Calculated properties

aniline adsorbed on AlN(10-10), with one NH2 on each top Al and one H on each top N, molecular adsorbate, areal density 1.08 nm⁻² by r2SCAN+rVV10 => net Bader charge on the adsorbate -0.03 e, vacuum level shift on adsorption 0.26 eV
ZnO, Ag–N defect pair (Ag_Zn–N_O), charge +1, spin 1/2, about Cs symmetry, nucleus: N with 1 O at 1.27 Å, 1 Zn at 1.99 Å and 1 Ag at 2.12 Å, part of the defect and with the most spin by HSE06 hybrid DFT (remark: this charge is never the stable one; the ground state is unsure) => net p spin on the atom (in its PAW sphere) 0.676 electrons
NiSi₂ (space group Fm3̄m), interstitial F atom (Fᵢ), energetically preferred site, F with 8 Si and 6 Ni neighbors, HF as the F source, H₂ released by PBEsol on rescaled r2SCAN geometries (remark: not checked against measurements) => solution energy (without zero-point energy) 2.26 eV, solution energy (with zero-point energy from r2SCAN) 2.18 eV
MeCpRh(CHD) + H₂O₂ thermal ALD process for Rh on Rh(111), doses: 10 Pa for 2 s then 100 Pa for 10 s, with 5 s purges, chd: 1,3-cyclohexadiene by a mean-field microkinetic model on RPBE//rev-vdW-DF2 (worse than guessing on published processes) (remark: this model missed its lab check; the model has no sink for the precursor's carbon, so any that stays limits growth; no growth of Rh; that may be false, as this functional puts deposition too far uphill) => net Rh growth per cycle (100 °C) 0.00 atoms/nm², net Rh growth per cycle (400 °C) -0.084 atoms/nm²
Co(tmeda)Cl₂/CH₃OH thermal ALD of Co on Co(0001), doses: 10 Pa for 2 s then 100 Pa for 10 s, with 5 s purges, tmeda: tetramethylethylenediamine by a mean-field microkinetic model on rev-vdW-DF2 (worse than guessing on published processes) (remark: this model missed its lab check; may miss an oxide, with no Hubbard U; the model has no sink for the precursor's carbon, so any that stays limits growth; no growth of Co, with solid C favoured; that may be false, as this functional puts deposition too far uphill) => net Co growth per cycle (100 °C) 0.00 atoms/nm², net Co growth per cycle (200 °C) 0.00 atoms/nm²
a-InGaZnO (In:Ga:Zn = 5:1:6), In atom (bonded to 6 O; 3.97 Å from the defect) at an O vacancy holding one H (charge +1; as H on metal; the missing O was bonded to 2 In and 2 Zn; nearest metals In at 1.8 Å, In at 2.1 Å, Zn at 2.4 Å, Zn at 2.7 Å and Zn at 2.9 Å) by HSE06 on r2SCAN geometries (remark: such values missed their lab check, which had only other elements; a learned potential made the glass; includes a lasting rearrangement of the glass) => quadrupole coupling C_Q of ¹¹⁵In -79 MHz
clean (111) surface of copper, N atom (in CH3N; bonded to C, and to 3 Cu of the surface) of the adsorbed product of the step NMe2* → NMe* + CH3* (earlier: NMe2 is adsorbed alone), at a coverage of 1.14/nm² by PBEsol ΔSCF on r2SCAN+rVV10 geometries (remark: not checked against measurements; the product may have lower forms) => core-level N 1s binding-energy shift (relative to N bonded to H and 2 C in gaseous HNMe2, after adding the adsorbate-free surface's work function) -3.22 eV
monoclinic HfO2 (space group P21/c), La on Hf's site next to interstitial Cu, charge +1, spin 1/2, about C1 symmetry, nucleus: Hf with 7 O at 2.05 to 2.23 Å and 1 Cu at 2.56 Å, 2.56 Å from the atom with the most spin by r2SCAN on HSE06 geometries (remark: hardly checked against measurements for such a metal; the isotropic part lacks core polarization) => isotropic ¹⁷⁷Hf hyperfine coupling a -6.12 MHz, axial ¹⁷⁷Hf hyperfine coupling b (A∥ = a + 2b) -0.30 MHz
cubic Y2O3 (space group Ia-3), N on O's site, charge +2, C1 symmetry, atom: the defect's N, with 1 O and 3 Y as neighbours by r2SCAN meta-GGA => single-atom (Einstein) wavenumber (stiffest axis, with all other atoms held) 771 cm-1, single-atom (Einstein) wavenumber (middle axis, with all other atoms held) 415 cm-1, single-atom (Einstein) wavenumber (softest axis, with all other atoms held) 239 cm-1
the aqueous cleavage of the Si-O bond of Si(NH2)2(OH)-OSiH3 (a cluster model of silicon oxynitride) by HF2⁻ with NH4⁺, 3 further explicit waters, etchant at 1 mol/L, its parts already together, associative path by ωB97M-V/SMD//B3LYP-D4 (remark: this method missed its lab check) => Gibbs energy of the third intermediate relative to the separated reactants (adduct, 25 °C) -72.4 kJ/mol, Gibbs energy of the fourth transition state relative to the separated reactants (Si-O breaks, 25 °C) 16.7 kJ/mol, Gibbs energy of the product complex relative to the separated reactants (25 °C) 5.3 kJ/mol
CH₃C(CH₃)NH/Ni₂Al₃(101̄1) (Al-terminated) by r2SCAN+rVV10//rev-vdW-DF2 (remark: the same calculation in rev-vdW-DF2 missed its lab check on binding energies) => harmonic free energy of adsorption at 10 Pa (200 °C) -0.98 eV, harmonic free energy of adsorption at 10 Pa (300 °C) -0.69 eV, harmonic free energy of adsorption at 10 Pa (400 °C) -0.40 eV
hexagonal La2O3 (space group P-3m1), Y on La's site next to Zr on La's site, charge -1 by r2SCAN meta-GGA (remark: such values missed their lab check) => initial-state O 1s binding-energy shift from the perfect crystal (one atom 0.9 Å from the defect's centre) -0.02 eV, initial-state O 1s binding-energy shift from the perfect crystal (one atom 2.0 Å from the defect's centre) -0.20 eV, initial-state O 1s binding-energy shift from the perfect crystal (mean over 2 atoms 2.9 Å from the defect's centre) -0.06 eV, initial-state O 1s binding-energy shift from the perfect crystal (mean over 2 atoms 3.0 Å from the defect's centre) 0.21 eV, initial-state O 1s binding-energy shift from the perfect crystal (mean over 2 atoms 3.3 Å from the defect's centre) -0.02 eV, initial-state O 1s binding-energy shift from the perfect crystal (one atom 4.1 Å from the defect's centre) 0.30 eV
gaseous BH2(NEtMe), name: (ethylmethylamino)borane by binary-encounter-Bethe (BEB) theory on G0W0 levels//ωB97X-D3(BJ) (remark: not checked against measurements) => electron-impact ionization rate coefficient (Maxwellian electrons, kT = 2 eV) 2.3e-16 m³/s, electron-impact ionization rate coefficient (Maxwellian electrons, kT = 3 eV) 2.2e-15 m³/s, electron-impact ionization rate coefficient (Maxwellian electrons, kT = 5 eV) 1.6e-14 m³/s, electron-impact ionization rate coefficient (Maxwellian electrons, kT = 10 eV) 9e-14 m³/s
the reaction Ru(CO)4* → Ru(CO)3* + CO* on Al-terminated RuAl(100) precovered with 7.4 CO per nm², 1.07 nm² cell by r2SCAN+rVV10//rev-vdW-DF2 (remark: the same calculation in rev-vdW-DF2 missed its lab check on clean surfaces' barriers) => energy of the transition state relative to the gas-phase reactant -2.66 eV, energy of the transition state less that on the clean surface, both relative to the gas 0.48 eV
NiAl3 (space group Pnma), cementite-type structure, axes c < a < b, in tension along [100], other stresses relaxed by DFT (PBEsol) (remark: the same calculation in r2SCAN missed its lab check) => ideal tensile strength (first peak of the true stress) 12.1 GPa
one S atom on free-standing monolayer 1H-WS2 with one S vacancy in the upper face by r2SCAN+rVV10 (remark: bonds of the sheet break open; the guest pulls one of the sheet's atoms from its place; the atom probably desorbs more easily than it passes; changing places with one of the sheet's atoms may be far easier) => zero-point correction to the barrier to pass through the sheet from where it lands (from above) 0.00 eV
ZnInGaO₄ (space group R3m), Nb-on-Ga substitution (Nb_Ga), ordered structure, +2 charge state by HSE06 (partly with r2SCAN force constants) + T-matrix (remark: not checked against measurements; the defect's scattering is probably a little low; a charged defect's resonance can depend on the cell's size; the real, disordered material conducts heat much less well) => lowest resonant phonon-scattering frequency (sharp or broad, from the scattering phase shifts) 3.1 THz
an adlayer of MeCp on Al-terminated D023-ZrAl3(110), 2.45 nm² cell by r2SCAN+rVV10//rev-vdW-DF2 (remark: not checked against measurements) => mean formation energy per adsorbate (2.9 per nm², against CH4(g) and H2(g)) 6.31 eV, mean formation energy per adsorbate (4.1 per nm², against CH4(g) and H2(g)) 6.60 eV, mean formation energy per adsorbate (4.5 per nm², against CH4(g) and H2(g)) 6.83 eV
alpha-quartz SiO₂, Ge–Li defect pair (Ge_Si–Liᵢ), ground-state configuration in each charge state by r2SCAN meta-GGA (remark: not checked against measurements) => lowest principal value of the elastic dipole (positive if it expands the crystal) (charge +1, Fermi level at the valence band top) 0.3 eV, middle principal value of the elastic dipole (positive if it expands the crystal) (charge +1, Fermi level at the valence band top) 1.3 eV, highest principal value of the elastic dipole (positive if it expands the crystal) (charge +1, Fermi level at the valence band top) 3.2 eV
gaseous Ru(SiHCl2)Cl3 by ωB97X-D3(BJ) => dipole moment 0.97 D
SiO₂ (amorphous, Si:OH = 6:1, model formula Si₃₆O₇₅H₆), reaction Si-O + CH3OH → Si-OCH3 + H-O of one molecule with one Si-O bond, at one 1.61 Å Si–O bond picked for a low product, with the attacked Si bonded to 4 O, and the leaving O to 2 Si at 141° to the bond, with the molecule next to it before reaction by r2SCAN+rVV10 (remark: the glass is a bond-switching model) => Bader charge of the attacked Si 3.27 e, Bader charge of the leaving O -1.62 e, Bader charge of the molecule's O -1.30 e, Bader charge of the transferred H 0.68 e
step in which adsorbed N₂H₄ and adsorbed F react to give adsorbed NH₂NH and adsorbed HF on Hf/N-terminated HfN(100) by optB88-vdW//rev-vdW-DF2 (remark: the same calculation in rev-vdW-DF2 missed its lab check; freeing the products takes more than this barrier; a lower minimum lies just before the saddle; probably too high; no saddle, and the path may rise further; a reactant or product has no intact minimum) => energy of the proposed path's top above the separately adsorbed reactants 1.48 eV
isolated slab with 6 metal-atom layers built from bulk antipolar Pbca Hf₀.₅Zr₀.₅O₂ in the (100) orientation, 10.0 × 5.2 × 5.1 Å cell setting, Hf/Zr ordered in alternate layers, 1 excess O bound as peroxide per 27 Å² of each surface by one-shot HSE06 on r2SCAN+rVV10 orbitals and geometries (remark: this method missed its lab check; the k-mesh can miss a band edge) => ionisation energy (from the bulk band edge, mean of both faces) 8.59 eV
hydroxylated bixbyite In₂O₃(111) surface with a bridging OH density of 3.4 nm⁻², reaction O-GaCl2* + H2O → O-GaCl(OH)* + HCl (co-reactant's ligand exchange; following O-H* + GaCl3 → O-GaCl2* + HCl; the grafted Ga is bonded to one O and one OH of the surface), cell cross-section 1.78 nm² parallel to the surface by r2SCAN+rVV10 (remark: not checked against measurements) => adsorption energy before reaction (negative if bound) -1.14 eV, reaction energy (from the separated reactants to the separated products) 0.63 eV, reaction energy (from the separated reactants to the adsorbed products, before desorption) 0.15 eV, desorption energy of the gaseous product 0.48 eV